GW (G₀W₀@PBE) run on zinc-blende ZnTe, biaxially strained by +0.5% in the (001) plane finished: calculated band gap E_g = 1.90 eV [expt.: unstrained ZnTe (cubic, F-43m): band gap = 2.2 eV (298 K)]
LDA run on InAl5N6 (space group Cm), biaxially strained by +2.4% in the (100) plane finished: calculated band gap E_g = 2.63 eV